DFT results

When the (110) CoNiCuAl3 surface [P4mm] (8.1-Å-thick slab) is calculated with DFT (LDA) (remark: doubtful: it includes the strain energy of another functional's geometry), the surface energy is 1.87 J/m2.
We ran DFT-HSE06 on SrLaIr [P21/m] and found that its density of states within about 0.4 eV of the Fermi level is 0.428 states/eV per atom.
We ran HISS on CoPdNi [C2/m] and found that its net magnetic moment is 1.11 μB/atom.
When Sr2Ni3 [P-3m1] is calculated with DFT-PBEsol, the density of states within about 0.2 eV of the Fermi level is 0.865 states/eV per atom, the shear modulus (Hill average) is 19.00 GPa, the Young's modulus (Hill average) is 49.32 GPa, the elastic constant C11 is 127.4 GPa, the elastic constant C12 is 41.30 GPa and the elastic constant C13 is 7.05 GPa.